Calculated properties

1. hydroxylated α-cristobalite SiO2(101) (single silanols, 4.9 OH/nm²), reaction B-O-H* + ZrCl4 → B-O-ZrCl3* + HCl (next cycle's ligand exchange; following O-H* + BCl3 → O-BCl2* + HCl and then O-BCl2* + H2O → O-BCl(OH)* + HCl and then O-BCl(OH)* + H2O → O-B(OH)2* + HCl; the grafted B is bonded to one O of the surface), A_cell = 1.63 nm²: transition-state theory on rev-vdW-DF2//r2SCAN+rVV10 (remark: r2SCAN+rVV10 missed its lab check on barriers; the products lie above the transition state) log10 of the rate of crossing the barrier in s⁻¹ (from the gas at 1 Torr, per free site, 200 °C) 4.4, log10 of the rate of crossing the barrier in s⁻¹ (from the gas at 1 Torr, per free site, 300 °C) 3.8, log10 of the rate of crossing the barrier in s⁻¹ (from the gas at 1 Torr, per free site, 400 °C) 3.3, log10 of the rate constant of crossing the barrier in s⁻¹ (from the adsorbed state, 100 °C) 5.7, log10 of the rate constant of crossing the barrier in s⁻¹ (from the adsorbed state, 200 °C) 7.2, log10 of the rate constant of crossing the barrier in s⁻¹ (from the adsorbed state, 300 °C) 8.1
2. H-covered Ge(111), reaction SiH3CH3(g) + H* → SiH2CH3* + H2(g) (exchange with a surface group; the two bonds swap partners) at a surface Ge atom, in-plane supercell area 1.25 nm²: transition-state theory on ωB97M-V//r2SCAN+rVV10 with a CCSD(T) cluster correction (remark: not checked against measurements) log10 of the rate of crossing the barrier in s⁻¹ (from the gas at 1 Torr, per free site, 300 °C) -18.5, log10 of the rate of crossing the barrier in s⁻¹ (from the gas at 1 Torr, per free site, 400 °C) -15.3, log10 of the rate of crossing the barrier in s⁻¹ (from the gas at 1 Torr, per free site, 500 °C) -12.9, log10 of the rate constant of crossing the barrier in s⁻¹ (from the adsorbed state, 300 °C) -10.5, log10 of the rate constant of crossing the barrier in s⁻¹ (from the adsorbed state, 400 °C) -7.2, log10 of the rate constant of crossing the barrier in s⁻¹ (from the adsorbed state, 500 °C) -4.7
3. (2×1)-reconstructed Si(100) surface with each dimer atom capped by a single F, etch step (*Si)2(*SiF)SiF + Cl2(g) → (*Si)2SiClF + *SiClF (Cl2 breaking the Si-Si dimer bond), A_cell = 1.18 nm²: transition-state theory on RPBE//r2SCAN+rVV10 (remark: r2SCAN+rVV10 missed its lab check on barriers; a lower path may exist; for an etchant aimed at that atom, though a free one may go elsewhere) log10 of the rate of crossing the barrier in s⁻¹ (from the gas at 1 Torr, per free site, 25 °C) -10.2, log10 of the rate of crossing the barrier in s⁻¹ (from the gas at 1 Torr, per free site, 250 °C) -4.7, log10 of the rate of crossing the barrier in s⁻¹ (from the gas at 1 Torr, per free site, 600 °C) -1.7
4. otherwise H-terminated diamond (111) surface, reaction H(g) + NH2* → NH* + H2(g) (abstraction by a radical) at a surface C atom, adjacent C-H group, surface supercell of 0.88 nm²: transition-state theory on r2SCAN+rVV10 (remark: this method missed its lab check on barriers) log10 of the rate of crossing the barrier in s⁻¹ (from the gas at 1 Torr, per free site, 700 °C) 4.5, log10 of the rate of crossing the barrier in s⁻¹ (from the gas at 1 Torr, per free site, 900 °C) 4.6, log10 of the rate of crossing the barrier in s⁻¹ (from the gas at 1 Torr, per free site, 1100 °C) 4.7